Calculated properties

## Zn5MgTe6 in P3m1
DD-r²SCANH results
computed band gap: 2.60 eV

## Sc3S2 in R-3m, +6.75% shear strain between [11-20] and [0001]
HSE12 results
density of states N(E) averaged over approximately EF ± 0.2 eV: 0.507 states/eV per atom
total energy per atom referenced to zero strain: 17.34 meV/atom
τ: 4.179 GPa

## Ni4PtPd3Ge2Si2 in I4mm
MACE-MPA-0 (machine-learned potential) results
V/N: 13.4 Å^3/atom

## silver aluminum selenide in P-4m2, -0.75% (001) biaxial strain
DFT-r2SCAN results
strain perpendicular to the (001) plane: 0.888 %

## rubidium tantalate in Cmmm
DFT-PBEsol results
lowest zone-centre optic mode frequency (negative when imaginary): 52.87 1/cm

## Mg7Se3Te4 in R3m
DFT-PBEsol results
V/N: 30.1 Å^3/atom

## K2CdO2 in I4/mmm
DFT-PBEsol results
elastic modulus C33: 99.11 GPa
elastic modulus C44: 10.08 GPa
Poisson's ratio (Hill): 0.297
longitudinal wave speed cL in a polycrystal: 3.855 km/s
transverse wave speed cT in a polycrystalline solid: 2.072 km/s
ΘD (elastic): 249.4 K

## BaSrCdSb2 in Cm
DFT-HSE06 results
average distance between Ba and its 5 nearest neighbours: 3.478 Å
average distance between Sr and its 5 nearest neighbours: 3.406 Å

## NbNiCuAl in F-43m
PET-OMAD-S (machine-learned potential) results
remark: without LO-TO splitting
top zone-centre optical mode: 279 1/cm

## Ga4AlAs3Sb2 in R3m, -2.4% biaxial strain in the (10-10) plane
PET-OMAD-S+D3(BJ) (machine-learned potential) results
remark: without LO-TO splitting
top zone-centre optical mode: 379 1/cm

## ZnHfZr in I4mm, at the lattice parameters of ZrTiZn
DFT-PBEsol results
lowest zone-centre optic mode frequency (negative when imaginary): 145.0 1/cm

## GaCo2FeC in P4/mmm
DFT-r2SCAN results
density of states N(E) averaged over approximately EF ± 0.4 eV: 0.584 states/eV per atom
spin polarization ratio near the Fermi energy: -34.55 %
max. Γ phonon freq. (computed cell): 734.8 1/cm
highest spin magnetic moment among all atomic sites: 2.173 Bohr magnetons

## AgCuIn2S4 in I-42m
DFT-r2SCAN results
directionally averaged hole effective mass (harmonic mean): 0.228 mₑ

## PbSn5S2Se2Te2 in Amm2
DFT-r2SCAN results
remark: doubtful: the cell and its end members may not have kept one structure
ΔH_mix relative to Pb3SSeTe (I4mm) and Sn3SSeTe (I4mm): -4.940 meV/atom

## MnCo4Fe in P6/mmm, under uniaxial strain of -2.4% in the [0001] direction
DFT (LDA) results
magnetic moment per atom: 0.05 μB/atom

## tungsten ditelluride in R3m, +1.5% (0001) biaxial strain
DD-RSH-CAM results
computed band gap: 1.07 eV
observed: WTe2 (1T'): band gap 0.06 eV (monolayer, film, epitaxial, approximate, spin-orbit gap, STS and ARPES)